DFT results

| compound | space group | theory | incompressibility [GPa] | lab value |
|---|---|---|---|---|
| ZrSnGeSiO8 | I-4 | MACE-MPA-0 (machine-learned potential) | 191 | - |
| HgCd3S2Se2 | Cm | PBE | 48 | - |
| Ta2ScLuO8 | Cm | SevenNet-0 (machine-learned potential) | 151 | - |
| rock salt ZrN | - | PBEsol | 271 | bulk modulus = 248 GPa |
| In2Cu3Ag3 | Pmm2 | MACE-MPA-0 (machine-learned potential) | 84 | - |
| BaSr2Ti2SnO9 | P3m1 | PBE | 156 | - |
| PbSbAsO6 | P312 | SevenNet-0 (machine-learned potential) | 95 | - |
| SnGeSi4 | Imm2 | PBEsol | 78 | - |
| NbTaAsP | Pc | PET-MAD-S 1.6 (machine-learned potential) | 165 | - |
| MgGeO3 | C2/m | rigid-ion Morse (force field) | 124 | MgGeO3 (ilmenite, R-3): bulk modulus = 195 GPa (powder, isothermal, diamond anvil cell XRD) |
| Zn3Cd2S3Se2 | R3m | Stillinger-Weber (force field) | 69 | - |
| Pt2Pd4La9 | P1 | SevenNet-l3i5 (machine-learned potential) | 46 | - |
| SnSi2Ge3 | I-4m2 | PBE | 63 | - |
| TiNb3 | Fm-3m | PBE | 153 | - |
| GeC3Si12 | R3 | PET-MAD-S 1.6 (machine-learned potential) | 115 | - |
| InScO3 | R3c | PBEsol | 180 | - |